Calculated properties

Formula  Space group  Case  Theory  Remark  ΔE_sub [eV]
Ag2Al  P2/m  Li_Ag (next to 10 Ag and 2 Al), on 1 of 16 sublattice sites  DFT (PBEsol)  -  -0.59
C11b PdTi2  -  Ge_Ti, on 1 of 18 sublattice sites  r2SCAN meta-GGA  -  -0.27
ordered Cd0.25Hg0.75Te  P-4m2  In_Hg (site 2 of 2), on 1 of 12 sublattice sites  HSE06 hybrid DFT  doubtful: it includes the strain energy of another functional's geometry  0.21
Al4NiRu3  I4/mmm  Fe_Ni, on 1 of 4 sublattice sites  DFT (PBEsol)  -  0.95
Ge5Sn2  P-1  P_Ge (site 2 of 5), on 1 of 20 sublattice sites  r2SCAN+D3(BJ)+SOC  doubtful: it includes the strain energy of another functional's geometry  0.55
L12 Ir3Ti  Pm-3m  Cr_Ti, on 1 of 8 sublattice sites  TM  -  2.05
Pd5Ti3  P4/mmm  Cd_Ti (next to 10 Pd and 4 Ti), on 1 of 12 sublattice sites  r2SCAN meta-GGA  -  1.36
CoSiTa  F-43m  Hf_Ta, on 1 of 8 sublattice sites  HSE06 hybrid DFT  doubtful: it includes the strain energy of another functional's geometry  0.59
PdP3  Im-3  B substituting for P, 1 in 24  SevenNet-0 (machine-learned potential)  -  0.88
NTaTi3  Pm-3m  C_N, on 1 of 8 sublattice sites  r2SCAN-L  doubtful: it includes the strain energy of another functional's geometry  2.28
SeTa2  P4/nmm  Zr_Ta (14-fold site), on 1 of 16 sublattice sites  MACE-MPA-0 (machine-learned potential)  doubtful: it includes the strain energy of another functional's geometry  0.35
BaPt2P  I41/amd  S substituting for P, 1 in 8  r2SCAN+D3(BJ)-ATM  -  -0.28
HfSiC2  P63mc  B substituting for Si (site 2 of 2), 1 in 12  DFT (PBEsol)  -  3.33
O3SnSr  Imma  Ba_Sr, on 1 of 6 sublattice sites  HSE06 hybrid DFT  doubtful: it includes the strain energy of another functional's geometry  0.17
Nb2S8SnZr  P3m1  Al_Sn, on 1 of 4 sublattice sites  PET-MAD-S 1.6 (machine-learned potential)  doubtful: it includes the strain energy of another functional's geometry  -1.17
Y4SiGeS2  I-4m2  Bi substituting for Ge, 1 in 4  DFT (PBEsol)  -  0.40
Ga4Ir2Sr3  C2/m  Ba_Sr (15-fold site), on 1 of 12 sublattice sites  HSE06 hybrid DFT  -  0.35
ullmannite-type IrSbSe  P213  Ru substituting for Ir, 1 in 8  r2SCAN meta-GGA  -  1.10
NiAs-type MgTe  P63/mmc  P substituting for Mg, 1 in 24  LAK  doubtful: it includes the strain energy of another functional's geometry  4.23
TiCr2  Fd-3m  V substituting for Cr, 1 in 16  r2SCAN+rVV10  -  -0.14
Hf2O  Pnnm  Cl substituting for O, 1 in 8  DFT (PBEsol)  -  4.74
InPd6Ti  P4/mmm  Mn_Ti, on 1 of 4 sublattice sites  DFT (PBEsol)  -  2.38
Al2GeO9Ti2  C2/m  H_O (site 3 of 7), on 1 of 18 sublattice sites  MACE-MPA-0 (machine-learned potential)  -  2.35
MoTe2  -  Nb_Mo in a sheet, on 1 of 12 sublattice sites  MS-B86bl  doubtful: it includes the strain energy of another functional's geometry  -0.46
V  Im-3m  Ag_V, on 1 of 54 sublattice sites  SOGGA  doubtful: it includes the strain energy of another functional's geometry  0.52
hexagonal MoSi2  -  Na_Si, on 1 of 18 sublattice sites  rev-vdW-DF2  doubtful: it includes the strain energy of another functional's geometry  2.54
Fe2CoAl4  I4/mmm  Sn substituting for Al, 1 in 16  HSE06 hybrid DFT  -  0.99
GaIn2Sb3  P2_1  Al_Ga, on 1 of 4 sublattice sites  DFT-LDA  doubtful: it includes the strain energy of another functional's geometry  -0.13
As4BGa7Sb4  Amm2  In_Ga (site 3 of 5), on 1 of 14 sublattice sites  r2SCAN meta-GGA  -  0.27
rhombohedral B2Mo  -  Ga_Mo, on 1 of 8 sublattice sites  r2SCAN meta-GGA  -  3.33
AlInMgO4  Cm  Cd_Al (4-fold site), on 1 of 4 sublattice sites  DFT-LDA  doubtful: it includes the strain energy of another functional's geometry  5.72
C4Hf5N2Ta  P-3m1  Zr_Hf (site 3 of 3), on 1 of 15 sublattice sites  DFT (PBEsol)  -  0.03